Crystal & Case & Method & Remark & Result \\
\hline
(101)-oriented alpha-cristobalite SiO2 with 4.9 Q3 Si-OH surface sites per nm² & band of the scissor of SiH2 bonded to N and O (one mode per cell) at the reacting site after the step O-SiMe3* + SiH2(NEt2)2 → O-SiH2(NEt2)* + SiMe3(NEt2) (earlier: SiMe3(NMe2) binds at O-H and loses NMe2 as HNMe2), lateral cell size 1.6 nm² & rev-vdW-DF2 & not checked against measurements; the product may have lower forms & out-of-plane IR intensity per cell 2.0 km/mol \\
amorphous InGaZnO4 surface with 6.9 OH groups per nm² & band of the wag of SiH2 bonded to two O (mixed with the antisymmetric Si-O stretch of O bonded to Ga and Si; one mode per cell) at the reacting site after the step O-H* + O-SiH2(NHtBu)* → (O)2SiH2* + tBuNH2 (earlier: SiH2(NHtBu)2 binds at O-H and loses NHtBu as tBuNH2), lateral cell size 1.2 nm² & DFT-PBEsol & not checked against measurements; one small patch, and a learned potential made the glass; the product may have lower forms; rough, from few k-points & IIR per cell (in-plane, x + y) 310 km/mol \\
clean Si(001)-2×1 & band of the C-H stretch of CH bonded to three Si (one mode per cell) at the reacting site after the step AsH3(g) → AsH2* + H* (at the two atoms of one dimer (bare Si and bare C)), 2.4 nm² cell & rev-vdW-DF2 & not checked against measurements; the product may have lower forms & out-of-plane IR intensity per cell 0.0 km/mol \\
(0001) surface of β-Si3N4 bearing 6.0 NH2 and 6.0 NH per square nanometer & band of the N-H stretch of hydrogen-bonded NH bonded to two Si (the higher in wavenumber of 2 such; one mode per cell) at the reacting site before the step N-H* + N-Hf(NH2)3* → (N)2Hf(NH2)2* + NH3 (earlier: HfCl4 binds at N-H and loses Cl as HCl, then NH3 replaces the grafted group's Cl with NH2, releasing HCl (three times)), lateral cell size 1.5 nm² & DFT-PBEsol & not checked against measurements & out-of-plane IR intensity per cell 120 km/mol \\